With r²SCAN, we obtain for tetragonal Ta$_2$Te (P4/nmm) a shear modulus of 21 GPa and a Young's modulus of 56 GPa. With r²SCAN, we obtain for HfZr4C5 (I4/mmm) a shear modulus of 176 GPa and a Young's modulus of 422 GPa.